Computed values

Si_Al substitution at the CSL Σ7 (321)[-111] symmetric tilt boundary in NiAl (CsCl structure), area per solute atom of 0.92 nm² by DFT (PBEsol) (remark: not checked against measurements) => Rice-Wang change in work of separation per solute atom, solute at its most stable site on either fracture surface (negative if embrittling) 0.10 eV
bare TiN(100) slab, reaction [C6H6N]* + Ru(tmm)(CO)3 → [C6H6N]Ru(tmm)(CO)2* + CO (Ru(tmm)(CO)3 = tricarbonyl(trimethylenemethane)ruthenium) at a full inhibitor layer of aniline (bound by aniline → C6H6N* + ½ H2; 4.5 per nm²), less one molecule per cell,, 1.78 nm² slab cell, gas phase at 10 Pa by transition-state theory on rev-vdW-DF2//r2SCAN+rVV10 (remark: not checked against measurements; an unconfirmed saddle; with estimated vibrations) => log10(r_net / s⁻¹) per site at 150 °C, competing reactions neglected -27.6, log10(r_net / s⁻¹) per site at 250 °C, competing reactions neglected -22.8, log10(r_net / s⁻¹) per site at 350 °C, competing reactions neglected -19.5
non-crystalline InGaZnO4 formed by cooling at 270 kelvin per picosecond, O atom (bonded to 2 In, 1 Ga and 1 Zn at 1.98 to 2.20 Å), no defects, quench #1 by HSE06 on r2SCAN geometries (remark: such values missed their lab check; a learned potential made the glass) => ¹⁷O quadrupole coupling C_Q (eQV_zz/h) 2.85 MHz
hydroxyl-covered (0001) plane of α-phase Al2O3 with 15.3 × 10¹⁴ bridging OH groups per cm², ordered monolayer of the aminosilane C12H29NSi (O-H* + R-SiMe2(NMe2) → O-SiMe2R* + HNMe2, R = octyl) by optB88-vdW on rev-vdW-DF2 geometries (remark: this kind of calculation missed its lab check) => coverage Γ of lowest E per molecule (tested at 2.04, 2.56 and 3.41) 2.04 molecules/nm²